| crystal | space group | case | method | remark | surface energy γ [J/m2] |
|---|---|---|---|---|---|
| (10-11)-oriented rhombohedral In6Al7 surface | R-3m | 4.8 Å slab | mBEEF | doubtful: it includes the strain energy of another functional's geometry | 0.62 |
| SrPd2Al | Pmmn | (100) surface, 8.6 Å film | r2SCAN | - | 1.09 |
| (11-20)-oriented rhombohedral Ba2NiCu surface | R3m | 4.3 Å slab | LDA | doubtful: it includes the strain energy of another functional's geometry | 0.84 |
| Ti4VGe3 | I4/mcm | (101) surface, 4.4 Å film | HSE12s | doubtful: it includes the strain energy of another functional's geometry | 2.06 |
| KTlAu2Te2 | P-3m1 | (11-20) surface, 7.0 Å film | PBEsol | - | 0.30 |
| (101)-oriented tetragonal Nb4WSi3 surface | I4/mcm | 11.2 Å slab | r2SCAN | - | 2.39 |
| (100)-oriented tetragonal BeAg2SnSe4 surface | I-4 | 14.7 Å slab | N12-SX | doubtful: it includes the strain energy of another functional's geometry | 0.72 |
| SrCu2Se2 | P-3m1 | (10-11) surface, 9.5 Å film | WC | doubtful: it includes the strain energy of another functional's geometry | 0.24 |
| (010)-oriented monoclinic In3AsS3 surface | Cm | 6.1 Å slab | PET-OMat-S (machine-learned potential) | - | 0.37 |
| (110)-oriented tetragonal MgCdSSe surface | P4/mmm | 16.3 Å slab | vdW-DF3-opt1 | doubtful: it includes the strain energy of another functional's geometry | 0.40 |
| IrNiSi4 | R-3m | (11-20) surface, 3.9 Å film | rev-vdW-DF2 | doubtful: it includes the strain energy of another functional's geometry | 1.52 |
| CoPtCu4 | P-3m1 | (10-10) surface, 13.5 Å film | r²SCAN+rVV10 | doubtful: it includes the strain energy of another functional's geometry | 2.01 |